formula, space group, case, method, remark, result
cubic AlMo3, Pm-3n, "freestanding 0.68-nm-thick (100)-oriented thin film, thickness: 5 atomic layers, termination: Al/Mo on each face, T = 300 K, J ∥ more conductive in-plane <100> axis", PBEsol on rescaled r2SCAN geometries, not checked against measurements; functionals differ widely on its moments, ballistic conductance per width (Fermi level shifted by -0.2 eV) 8.77 G₀/nm; ballistic conductance per width (Fermi level shifted by -0.1 eV) 7.64 G₀/nm; ballistic conductance per width (Fermi level shifted by +0.1 eV) 7.86 G₀/nm; ballistic conductance per width (Fermi level shifted by +0.2 eV) 8.03 G₀/nm
interstitial O in amorphous In-Ga-Zn oxide (In:Ga:Zn = 2:3:1), -, "at a site where it rests at charge 0 as a peroxide ion, with O bonded to Ga at 1.94 Å, In at 2.25 Å, Ga at 2.29 Å, and O bonded to In at 2.21 Å, In at 2.35 Å", hybrid DFT (HSE06), "a learned potential made the glass; not checked against measurements, and a related check on crystals missed; the RPA puts such levels lower in energy; one site in one model", transition level below conduction band (0/-2) 1.05 eV